First-principles data

- Zn8Be8Ge15OsN32(101) slab (space group P-4, No. 81): DFT (r2SCAN) (remark: may be polar) E_surf 1.93 J m-2
- GeTe2 (space group P63mc, No. 186): r2SCAN+D4 energy barrier for interlayer sliding 0.95 meV/Å², interlayer slip barrier (harder-to-shear interface if there are two) 0.95 meV/Å²
- Ca4EuO(BO3)3 (space group Cm): hybrid DFT (HSE06) theoretical Eg (direct) 3.57 eV, theoretical band gap in the presence of spin-orbit coupling 3.47 eV
- Cd14SnTe16(001) slab (space group I-42m, No. 121): r2SCAN+rVV10 E_surf 0.45 J m-2
- Ga27As25N2(-111) slab (space group P1, No. 1): DFT (r2SCAN) E_surf 0.68 J m-2
- Li2Mg5In2O9 (space group Cm, No. 8): r2SCAN+rVV10 volume 9.8 Å³/atom
- Rb2PbSe3 (space group C2/m, No. 12): r2SCAN+rVV10 volume 36.9 Å³/atom
- LaSe2 (space group P21/c, No. 14): DFT (r2SCAN) volume 26.4 Å³/atom
- Sr2BiGaS5 (space group Pnma): hybrid DFT (HSE06) theoretical band gap Eg 2.96 eV
- Nb3S4(21-30) slab (space group P63/m, No. 176): r2SCAN+rVV10 E_surf 1.12 J m-2
- Zr4Au2C3 (space group R-3m, No. 166): DFT (r2SCAN) formation enthalpy -0.85 eV/atom
- NiPt6Al (space group P4/mmm, No. 123): DFT (r2SCAN) volume 14.4 Å³/atom
- InSb2Se6(10-12) slab (space group P-31m, No. 162): r2SCAN+rVV10 E_surf 0.27 J m-2
- NaLiSn2N2 (space group Pmc21): r2SCAN+rVV10 formation enthalpy -0.26 eV/atom
- Sc2Hf4GeSe12 (space group C2/m, No. 12): DFT (r2SCAN) bulk elastic modulus 36 GPa
- Sr23SiO24 (space group Pm): DFT (r2SCAN) net magnetization 0.00 μ_B/atom